With r2SCAN+rVV10, we obtain for FeGeOSe in Pca21 an average net Bader charge per Fe atom of 1.22 e, an average net Bader charge per Ge atom of 0.90 e, an average net Bader charge per O atom of -1.31 e and an average net Bader charge per Se atom of -0.82 e.
Calculations on monoclinic CsNa3Hg in P2_1/m with DFT (r2SCAN) yield a real part of the dielectric constant at a wavelength of 633 nm of -8.2 and a dielectric loss factor ε″ at 633 nm wavelength of 5.5.